Computed values

[r²SCAN] O₄PbPt₂ (P-1): elastic constant (C45) = 9.8 GPa, elastic constant (C46) = 4.4 GPa, elastic constant (C56) = 6.5 GPa